Computed values

At the revPBE level, Hg substituting for Al in ScIn2AlN4 (P-42m) (1 in 4) (remark: doubtful: it includes the strain energy of another functional's geometry) shows a substitution energy of 6.07 eV.